Simulation summary

[HSE06 hybrid DFT] Hf-Au-Al compound HfAu2Al (P6_3/mmc), (10-10) surface plane, 7.6 Å thin film: calculated VBM–CBM gap = 0.00 eV
[HSE06 hybrid DFT] yttrium gallium fluoride YGaF6 (Fm-3m), (001) surface plane, 4.1 Å thin film: calculated minimum direct band gap = 6.394 eV
[DFT (PBEsol)] Fe-Co-Ni compound FeCo4Ni2 (R3m): N(E) within ~0.2 eV of E_F = 1.113 states/eV per atom, spin polarization around the Fermi energy = -60.01 %, largest atomic spin magnetic moment = 2.287 μB
[HISS] Rh-In compound Rh2In5 (C2/m), neutral V(In) center (14-fold site), calculated in a cell of 28 atoms: N(E) within ~0.4 eV of E_F = 0.249 states/eV per atom
[HSE06 hybrid DFT] tetragonal KNbO3, Co(Nb) center, 25% Co-doped: M_tot per cell = 2 μB, largest atomic spin magnetic moment = 1.256 μB
[TASK] magnesium gallium sulfide Mg2Ga2S5 (P-3m1), free-standing 2D crystal, 1L: ionization potential (IP) = 5.83 eV
[r2SCAN meta-GGA] magnesium tin oxide Mg6Sn2O (P-3m1): N(E) within ~0.4 eV of E_F = 0.240 states/eV per atom, polycrystalline shear modulus in the Voigt-Reuss-Hill approximation = 28.15 GPa, polycrystalline Young's modulus (Hill) = 73.07 GPa, elastic stiffness constant C11 = 110.2 GPa, elastic stiffness constant C12 = 35.42 GPa, elastic stiffness constant C13 = 37.96 GPa
[r2SCAN+D3(BJ)] Dion–Jacobson layered perovskite BiCsNb2O7, neutral V(Nb) center, calculated in a cell of 44 atoms: calculated maximum gap around the Fermi energy = 1.257 eV, calculated occupied-unoccupied gap = 0.564 eV
[DFT (PBEsol)] Np (P4/nmm), Y(Np) center (site 2 of 2), 1 in every 32 substituted: N(E) within ~0.4 eV of E_F = 2.517 states/eV per atom
[DFT-LDA] Mo4S8Se2Ti (Cm), free-standing 2D crystal, 2-layer slab: N(E) within ~0.2 eV of E_F = 0.308 states/eV per atom
[HSE06 hybrid DFT] ScZrTiAl (P4/nmm), neutral Zr-on-Ti antisite, 32-atom cell, from the pure elements (remark: doubtful: it includes the strain energy of another functional's geometry): formation energy = 0.02 eV
[HSE06 hybrid DFT] Ba-Mg-Au-Ga compound BaMgAuGa2 (Imm2): N(E) within ~0.2 eV of E_F = 0.414 states/eV per atom
[vdW-DF-cx] magnesium palladium antimonide MgPd14Sb (P4/mmm), Pt(Pd) center (site 1 of 5), 1 in every 28 substituted (remark: doubtful: it includes the strain energy of another functional's geometry): substitutional energy = -0.09 eV
[HSE12s] BrINbSe2 (P-1), free-standing 2D crystal, 2-layer slab: CBM effective mass = 1.02 m_0
[HISS] InBiTe2 (R3m), (11-20) surface, 11.0 Å film: calculated VBM–CBM gap = 1.03 eV
[rVV10] HfS3 (P21/m), Rh substituting for Hf, 1 in 8: substitutional energy = 5.13 eV